1. Ti5Si3(10-11)/Si(001) junction with Y replacing Ti at the interface, 2D concentration of 1.69×10¹⁴ atoms per cm²: r2SCAN meta-GGA (remark: the contact is strongly strained; an idealized interface; this method failed its lab check) E_rel of an interstitial in bulk Si vs. the main interface site 4.19 eV, E(Ti site, 1st atomic layer of Ti5Si3) − E(main interface site) 0.00 eV, relative energy (substituting for Ti in atomic layer 3 of Ti5Si3, vs. main interface site) 0.80 eV, energy at the Ti site in bulk Ti5Si3 relative to the main interface site 1.35 eV
2. vertical MgAl2Se4/HfNI heterostructure of monolayers: r2SCAN+rVV10 with HSE06 band edges (remark: this method failed a lab check: barrier for holes) band offset VBM(bottom layer) − VBM(top layer) 0.154 eV
3. VH2–InAlAs2(110) interface: r2SCAN meta-GGA interfacial energy 1.28 J m⁻²
4. Fd-3m YPt2(110)/R-3c Ba3W2O9(11-23): r2SCAN+rVV10 (remark: this method failed a lab check: work of separation) work per unit area to separate the interface into two free surfaces 1.38 J m⁻²
5. I4/mmm MoSi2(101)/I-4 BPO4(100): r2SCAN+rVV10 minimum interfacial distance 2.78 Å, interface dipole potential 0.35 eV
6. Pm-3n Nb3Ge(110) on Fd-3m La2Hf2O7(110): r2SCAN+rVV10 (remark: this method failed a lab check: work of separation) work per unit area to separate the interface into two free surfaces 1.38 J m⁻²
7. amorphous Y0.6Dy0.4O1.29N0.14 on GaN: r2SCAN with hybrid band edges (remark: a learned potential made the glass; this method failed a lab check: barrier for electrons; 4f levels left out) band offset CBM(insulator) − CBM(semiconductor) 1.213 eV
8. Pt3Si on AlGaAs2(001): r2SCAN meta-GGA interfacial energy 0.09 J m⁻²
9. Pm-3m VRh3(110)/I-42d SiO2(110) contact: r2SCAN+rVV10 with HSE06 band edges (remark: this method failed a lab check: a barrier's change between two metals on one substrate) electron injection barrier 3.24 eV, hole injection barrier 4.59 eV
10. Pnma TiB(001) on Pm-3m SrTiO3(100): r2SCAN+rVV10 (remark: this method failed a lab check: work of separation) work per unit area to separate the interface into two free surfaces 2.83 J m⁻²
11. TaNi3–Si(110) interface: r2SCAN meta-GGA interfacial energy 0.19 J m⁻²
12. a-SiO2/largely crystalline HfO2 stack with a dipole layer of 75% Sn/25% Ce oxide: r2SCAN meta-GGA (remark: a learned potential made the glass) gate threshold voltage shift -0.170 V, added thickness 2.841 Å, (E − E_crystalline oxide) per cation 0.749 eV